Simulation summary

According to CCSD(T)//ωB97X-D3(BJ), the gas-phase dissociative electron attachment e⁻ + TaF4(OH) → TaF4 + OH⁻ (remark: not checked against measurements) has a thermochemical reaction threshold ΔE(0 K) of 3.24 eV.

At the CCSD(T)//ωB97X-D3(BJ) level, the gas-phase dissociative electron attachment e⁻ + SiMe3(iBu) → SiMe3⁻ + iBu (remark: not checked against measurements) shows a thermochemical reaction threshold ΔE(0 K) of 2.90 eV.

According to PBE0-D3(BJ)//ωB97X-D3(BJ), the gas-phase dissociative electron attachment e⁻ + ScCp2(SH) → ScCp(SH) + Cp⁻ (remark: not checked against measurements) has a thermochemical reaction threshold ΔE(0 K) of 2.54 eV.

At the PBE0-D3(BJ)//ωB97X-D3(BJ) level, the gas-phase ion-pair formation e⁻ + MnCp(CO)(PF3) → MnCp(PF3)⁻ + CO⁺ + e⁻ (remark: not checked against measurements; a ground state's spin is unsure) shows a thermochemical reaction threshold ΔE(0 K) of 14.24 eV.

According to CCSD(T)//ωB97X-D3(BJ), the gas-phase dissociative ionization e⁻ + GaBr3(NCMe) → GaBr3⁺ + MeCN + 2 e⁻ (NCMe: acetonitrile) (remark: not checked against measurements) has a thermochemical reaction threshold ΔE(0 K) of 11.31 eV.

According to CCSD(T)//ωB97X-D3(BJ), the gas-phase dissociative ionization e⁻ + InMe2(OAc) → InMe(OAc) + CH3⁺ + 2 e⁻ (remark: not checked against measurements) has a thermochemical reaction threshold ΔE(0 K) of 12.61 eV.

At the ωB97M-V//ωB97X-D3(BJ) level, the gas-phase dissociative ionization e⁻ + Se(NMe2)2 → Se(NMe2) + NMe2⁺ (rearranged) + 2 e⁻ (remark: not checked against measurements) shows a thermochemical reaction threshold ΔE(0 K) of 7.54 eV.

At the B2GP-PLYP-D3(BJ)//ωB97X-D3(BJ) level, the gas-phase reaction e + WCl5(NiPr2) → WCl5 + NiPr2⁺ + 2e with rearrangement of the cation (remark: not checked against measurements) shows a thermochemical reaction threshold ΔE(0 K) of 6.95 eV.

At the CCSD(T)//ωB97X-D3(BJ) level, the gas-phase dissociative ionization e⁻ + YH(OEt)2 → Y(OEt)2 + H⁺ + 2 e⁻ (remark: not checked against measurements) shows a thermochemical reaction threshold ΔE(0 K) of 16.52 eV.

According to PBE0-D3(BJ)//ωB97X-D3(BJ), the gas-phase ion-pair formation e⁻ + SeMe(NEt2) → SeMe⁻ + NEt2⁺ (rearranged) + e⁻ (remark: not checked against measurements) has a thermochemical reaction threshold ΔE(0 K) of 5.45 eV.

According to CCSD(T)//ωB97X-D3(BJ), dissociative electron attachment to gas-phase IrF(CO)3 yielding Ir(CO)3⁻ + F (remark: not checked against measurements) has a thermochemical reaction threshold ΔE(0 K) of 2.12 eV.

At the ωB97M-V//ωB97X-D3(BJ) level, the gas-phase dissociative electron attachment e⁻ + Co(EtCp)F → CoF⁻ + EtCp (remark: not checked against measurements) shows a thermochemical reaction threshold ΔE(0 K) of 2.07 eV.

At the CCSD(T)//ωB97X-D3(BJ) level, the gas-phase ion-pair formation e⁻ + SiMe2(NMe2) → SiMe2⁻ + NMe2⁺ (rearranged) + e⁻ (remark: not checked against measurements) shows a thermochemical reaction threshold ΔE(0 K) of 8.20 eV.

At the B2GP-PLYP-D3(BJ)//ωB97X-D3(BJ) level, the gas-phase dissociative ionization e⁻ + Ge(hmds)(OH) → Ge(OH)⁺ + hmds + 2 e⁻ (hmds: bis(trimethylsilyl)amido) (remark: not checked against measurements) shows a thermochemical reaction threshold ΔE(0 K) of 10.90 eV.

According to CCSD(T)//ωB97X-D3(BJ), the gas-phase ion-pair formation e⁻ + InMe(Me-amd) → In(Me-amd)⁺ + CH3⁻ + e⁻ (Me-amd: N,N'-dimethylacetamidinato) (remark: not checked against measurements) has a thermochemical reaction threshold ΔE(0 K) of 7.89 eV.

According to ωB97M-V//ωB97X-D3(BJ), the gas-phase dissociative electron attachment e⁻ + Hf(allyl)(NMe2)3 → Hf(allyl)(NMe2)2⁻ + NMe2 (remark: not checked against measurements) has a thermochemical reaction threshold ΔE(0 K) of 3.13 eV.